* SnInTe2 (R-3m): r2SCAN+rVV10 V/N 30.6 Å³/atom
* GdCuMg7Hg23Te32 (Cm): r2SCAN+rVV10 calculated density 6.87 g/cm³, energy above the convex hull of competing phases 32 meV per atom, cohesion energy 2.22 eV per atom
* orthorhombic sodium chromate(010) (Cmcm), spin polarisation off: r2SCAN meta-GGA γ_surf 0.33 J/m²
* Ba2HfO4 (I4/mmm): r2SCAN, of the electrons alone, at long wavelengths linear birefringence 0.026, index of refraction (n) 2.018
* CaCu(PO4)(OH) (P212121): HSE06 hybrid DFT computed min. direct gap 4.03 eV
* Al2IrCo (Fm-3m): r2SCAN meta-GGA shear modulus of elasticity 100 GPa, Young modulus 258 GPa
* SrRh6As4 (P-6m2), interstitial H: r2SCAN meta-GGA binding energy of a single interstitial H atom -0.75 eV, excess volume of the cell with one added H atom over the pristine cell 4.7 Å³, M_tot(host cell + one H atom) − M_tot(host cell) 0.00 Bohr magnetons
* Ga6Ca4O13(211) (I-43m): r2SCAN meta-GGA (remark: may be polar) γ_surf 1.45 J/m²
* Al8Ni7Sr (R3m), compare: mixture: DFT (PBEsol) PBEsol equilibrium volume 14.23 Å³/atom, E_f (PBEsol) -0.567 eV per atom
* WMn2O6 (P42/mnm): r2SCAN+U formation energy -2.09 eV per atom
* Sc6UC6 (R-3): r2SCANh formation energy -0.62 eV per atom
* Na23AuSi12O36 (P1): HSE06 hybrid DFT total magnetic moment per atom 0.00 μB/atom